DFT results

[r²SCAN] amorphous GaZnO_x (Ga/Zn = 5/1), Ga atom (bonded to 4 O at 1.84 to 1.96 Å), defect-free, quenched sample 4 (remark: such values missed their lab check; a learned potential made the glass): gallium-71 quadrupolar coupling C_Q = 30.9 MHz, asymmetry parameter of the nuclear quadrupole interaction = 0.54
[PBEsol ΔSCF on r2SCAN+rVV10 geometries] bare Cu(111) surface, surface Cu atom (bonded to 9 Cu, and to N of the adsorbate; 0.1 Å above the adsorbate-free surface's top heavy atom) beside intact adsorbed SiH2(NMe2)2, coverage 1.14 per nm² (remark: its lab check passed, but had no case like this): Cu 2p3/2 binding energy (referenced to the Fermi level, calibrated to one measured line) = 932.59 eV, Cu 2p3/2 binding energy shift relative to the substrate peak = -0.22 eV
[r2SCAN+rVV10] GaAs(111)A-2×2, otherwise clean, reaction AsH2C(CH3)3(g) + Cl* → AsHC(CH3)3* + HCl(g) (exchange with a surface group; the molecule's H atom bonds to the surface group's Cl atom, and the rest of the molecule stays on the surface) at a surface Ga atom, a neighbouring As bears H, 1.66 nm² cell (remark: not checked against measurements): adsorption energy of the reactant before it reacts (negative values mean binding) = -1.01 eV, reaction energy ΔE, separated reactants → separated products = 0.86 eV, energy change from separated reactants to products still adsorbed on the surface = 0.61 eV, product desorption energy = 0.25 eV
[RPBE//r2SCAN+rVV10] bare anatase TiO2(101), reaction Ti* + Htfac(g) → Ti(tfac)* + H* (on O) (tfac = trifluoroacetylacetonate) at a top Ti atom (originally bonded to 5 O), 1.55 nm² cell (remark: not checked against measurements): reaction energy of the ligand's uptake = 0.30 eV
[r2SCAN+rVV10//rev-vdW-DF2] reaction TiCpCl3* → Ti(cyclo[CCHCHCHCH])Cl3* + H* on Si-terminated C49-TiSi2(021) (axes a < c < b) (remark: the same calculation in rev-vdW-DF2 missed its lab check; an adsorbed state has a lower form, perhaps behind a barrier; further bonds break past the saddle): forward barrier Ea,fwd, referenced to the adsorbed reactant = 1.05 eV
[PBEsol on HSE06 geometries] MgO in Fm-3m, B on Mg's site next to Sc on Mg's site, charge -1, spin 1/2, about Cs symmetry, nucleus: Mg with 6 O at 2.01 to 2.40 Å and 1 B at 2.33 Å, 2.33 Å from the atom with the most spin, mean of 2 alike (remark: the isotropic part lacks core polarization): isotropic hyperfine constant a(²⁵Mg) = -3.87 MHz, axial component b of the ²⁵Mg hyperfine tensor (A∥ = A_iso + 2b) = -0.60 MHz
[HSE06] ordered Hf0.5Zr0.5O2 in Pc, monoclinic, substitutional N on the O site complexed with substitutional N on the O site, an ordered alloy, in its lowest form at each charge (remark: the supercell may bias an open shell's anisotropy; not checked against measurements): min eig(Pij), elastic dipole tensor, q = +1, EF − E_VBM = 0 (positive for expansion) = 1.9 eV, intermediate principal component of the defect elastic dipole in charge state +1, Fermi energy at the valence-band maximum, positive for a defect that expands the host = 7.7 eV, largest principal elastic dipole component, q = +1, Fermi level referenced to and set at the VBM (positive sign for lattice dilation) = 14.1 eV
[HSE06] beta-Si3N4, substitutional Mg on the Si site complexed with substitutional Mg on the Si site, in its lowest form at each charge (remark: not checked against measurements): relaxation volume for q = -2, EF at the VBM = 15.4 Å³, relaxation volume for q = -2, EF at the CBM = 11.0 Å³, strain derivative of the defect formation energy, dE_f/dε, for biaxial tension in the (001) plane, q = -2, EF at the VBM = -444 meV/%, rate of change of the formation energy with uniaxial-stress tensile strain along [100], q = -2, Fermi energy at the valence band edge, lowest value over orientations = -187 meV/%, maximum strain derivative of the defect formation energy over orientations, uniaxial tension along [100], charge state -2, Fermi level at the VBM = -91 meV/%
[r²SCAN] V_O with added N near the a-HfO2/a-SiO2 interface (model 2), 1.0 Å into the amorphous HfO2 from interface 1 (remark: one site in one model; not checked against measurements): energy required to remove the N atom to a free neutral atom at fixed defect charge +1 = 3.49 eV, energy required to remove the N atom to a free neutral atom at fixed defect charge 0 = 6.07 eV, N binding energy with EF at the conduction band edge of a-HfO2 (free-atom reference, positive = bound) = 9.26 eV
[r²SCAN] O-doped 3C-SiC (F-43m, 7.6×10²⁰ cm⁻³, 1.56% of Si sites substituted), periodic array of neutral dopants, at the undoped r2SCAN lattice, site symmetry mm2, no spin-orbit coupling (remark: not checked against measurements): dopant scattering strength for electrons 0.00 eV from the band edge at scattering vector 1.44 Å⁻¹, as rms matrix element times cell volume = 27 eV Å³
[rev-vdW-DF2//r2SCAN+rVV10] Ir(100) slab, initially bare, with S surface coverage of 6.8 atoms per square nanometre, reaction S(g) → S(surface), 1.18 nm² cell (remark: r2SCAN+rVV10 missed its lab check): mean reaction energy between zero coverage and this coverage = -5.79 eV
[r²SCAN] MoC in P-6m2, hexagonal, substitutional Be on the C site (remark: not checked against measurements): Be impurity formation energy, referenced to bulk Be and diamond = 3.24 eV